DFT results

When KNaTl2O2 (space group Cm) is calculated with DFT (PBEsol), the transverse speed of sound in a polycrystal is 1.391 km/s and the elastic Debye temperature is 165.7 K.
We ran DFT (PBEsol) on ZnBr3 (space group C2) and found that its transverse speed of sound in a polycrystal is 1.014 km/s and its elastic Debye temperature is 104.2 K.
When Ba2Cd2Cu4ZnHg (space group C222) is calculated with hybrid DFT (HSE06), the transverse speed of sound in a polycrystal is 1.368 km/s and the elastic Debye temperature is 160.2 K.
We ran DFT (PBEsol) on GeHfO4 (space group Cmmm) and found that its transverse speed of sound in a polycrystal is 3.794 km/s and its elastic Debye temperature is 566.3 K.
When PdNi2Zn (space group P4/mmm) is calculated with DFT (PBEsol), the transverse speed of sound in a polycrystal is 2.614 km/s and the elastic Debye temperature is 380.8 K.
We ran DFT (PBEsol) on Be2ZnSSe2 (space group Cmc21) and found that its transverse speed of sound in a polycrystal is 3.270 km/s and its elastic Debye temperature is 416.3 K.
We ran DFT (PBEsol) on V2SiO5 (space group I4_1/amd) and found that its transverse speed of sound in a polycrystal is 4.673 km/s and its elastic Debye temperature is 700.5 K.
When Nb2IrPt5 (space group I4/mmm) is calculated with MACE-MPA-0 (machine-learned potential), the transverse speed of sound in a polycrystal is 2.406 km/s and the elastic Debye temperature is 320.2 K.
When In3GaAl2As6 (space group P-4m2) is calculated with DFT (PBEsol), the transverse speed of sound in a polycrystal is 2.548 km/s and the elastic Debye temperature is 287.8 K.
When ScNiC2 (space group Amm2) is calculated with DFT-LDA, the transverse speed of sound in a polycrystal is 4.628 km/s and the elastic Debye temperature is 710.2 K.
When Zn7SeS5Te (space group Cm) is calculated with PET-OMAD-S (machine-learned potential), the transverse speed of sound in a polycrystal is 2.582 km/s and the elastic Debye temperature is 312.5 K.
We ran PET-OMat-S+D3(BJ) (machine-learned potential) on Rb2SnGeSbBi (space group Cm) and found that its transverse speed of sound in a polycrystal is 1.577 km/s and its elastic Debye temperature is 156.9 K.
We ran MACE-MPA-0 (machine-learned potential) on ScVO3 (space group R3c) and found that its transverse speed of sound in a polycrystal is 4.102 km/s and its elastic Debye temperature is 609.9 K.
When Ti6Ru2Zn3Cd (space group I4mm) is calculated with MACE-MPA-0 (machine-learned potential), the transverse speed of sound in a polycrystal is 2.655 km/s and the elastic Debye temperature is 353.6 K.
When CsZnI3 (space group Cmc2_1) is calculated with DFT (PBEsol), the transverse speed of sound in a polycrystal is 0.884 km/s and the elastic Debye temperature is 84.36 K.
When In5GaAl2O12 (space group P1) is calculated with MACE-MPA-0 (machine-learned potential), the transverse speed of sound in a polycrystal is 3.323 km/s and the elastic Debye temperature is 485.0 K.
We ran PET-OMat-S (machine-learned potential) on Al5NPAs3 (space group Cm) and found that its transverse speed of sound in a polycrystal is 3.730 km/s and its elastic Debye temperature is 456.8 K.
We ran DFT (PBEsol) on RbZnAuS2 (space group Cmme) and found that its transverse speed of sound in a polycrystal is 1.230 km/s and its elastic Debye temperature is 141.9 K.
We ran EAM (force field) on TaTi2Mo9 (space group Immm) and found that its transverse speed of sound in a polycrystal is 3.246 km/s and its elastic Debye temperature is 427.9 K.
We ran DFT (PBEsol) on TlInBr2Cl (space group P1) and found that its transverse speed of sound in a polycrystal is 0.925 km/s and its elastic Debye temperature is 96.28 K.
We ran DFT (PBEsol) on RbCsNa2SeS (space group Imm2) and found that its transverse speed of sound in a polycrystal is 1.748 km/s and its elastic Debye temperature is 186.8 K.
When CuAl3Ga2O8 (space group Imm2) is calculated with DFT (PBEsol), the transverse speed of sound in a polycrystal is 3.951 km/s and the elastic Debye temperature is 618.1 K.
When SnGeSi2O8 (space group Cmmm) is calculated with DFT (PBEsol), the transverse speed of sound in a polycrystal is 5.093 km/s and the elastic Debye temperature is 801.6 K.
We ran EAM (force field) on CoNiCu10 (space group C2/m) and found that its transverse speed of sound in a polycrystal is 2.476 km/s and its elastic Debye temperature is 363.7 K.
When ScTiInAl (space group I4/mmm) is calculated with DFT (PBEsol), the transverse speed of sound in a polycrystal is 3.311 km/s and the elastic Debye temperature is 412.0 K.
When Sr2Pb4Te5S (space group C2/m) is calculated with DFT (PBEsol), the transverse speed of sound in a polycrystal is 1.802 km/s and the elastic Debye temperature is 186.3 K.
When Zr8FeNi3 (space group P422) is calculated with MACE-MPA-0 (machine-learned potential), the transverse speed of sound in a polycrystal is 2.006 km/s and the elastic Debye temperature is 254.4 K.
We ran DFT (PBEsol) on gamma-TiAl and found that its transverse speed of sound in a polycrystal is 4.244 km/s and its elastic Debye temperature is 559.7 K.
When Cs2PdH3Cl (space group Amm2) is calculated with DFT (PBEsol), the transverse speed of sound in a polycrystal is 1.325 km/s and the elastic Debye temperature is 150.6 K.
When Mg2Ta2O7 (space group C2/m) is calculated with DFT (PBEsol), the transverse speed of sound in a polycrystal is 2.358 km/s and the elastic Debye temperature is 331.7 K.
When Hg2SeS (space group P1) is calculated with MACE-MPA-0+D3(BJ) (machine-learned potential), the transverse speed of sound in a polycrystal is 1.272 km/s and the elastic Debye temperature is 144.2 K.
We ran PET-OMat-S (machine-learned potential) on ZrTiVO (space group Immm) and found that its transverse speed of sound in a polycrystal is 2.624 km/s and its elastic Debye temperature is 357.2 K.